Calculated properties

* Hf$_{2}$InN in #194, +3% biaxial strain in the (11-20) plane: PET-MAD-S 1.6 (machine-learned potential) energy relative to the unstrained structure 22.33 meV per atom, avg. in-plane stress (+ = tension) 6.739 GPa